We ran rev-vdW-DF2 on the elementary step C2H4* + O* → CH2CH* + OH* on Ni(111) (remark: not checked against measurements) and found that its reaction energy for separately adsorbed reactants and products is 0.24 eV.

When the reaction C5H13O2Si* + H* → C3H8 + C2H6O2Si* at a full inhibitor layer of trimethoxy(propyl)silane (bound by Si(nPr)(OMe)3 + H* → SiC5H13O2* + CH4O; 2.8 per nm²) on amorphous SiO2 surface with an OH density of 4.1 nm⁻² (surface cell area 1.45 nm²) is calculated with optB88-vdW//r2SCAN+rVV10 (remark: r2SCAN+rVV10 missed its lab check on layers' densities and losses; one patch of a glass that a learned potential made; the slab has a lower form), the reaction energy before product desorption is -0.76 eV, the E_rxn, separated final state is -0.49 eV and the E_des of the gaseous product is 0.27 eV.

When the reaction Ru(C2H5)* + H* → Ru* + C2H6* on Ru(0001) is calculated with RPBE//rev-vdW-DF2 (remark: this method puts whole depositions too far uphill), the reaction energy for separately adsorbed reactants and products is 0.33 eV.

We ran r2SCAN+rVV10 on the reaction EtSH → SEt* + H* (by S-H scission; EtSH = ethanethiol) on W(110) (clean surface) (surface cell area 1.13 nm²) (remark: not checked against measurements) and found that its adsorbed-product state energy with respect to the isolated reactants is -3.74 eV.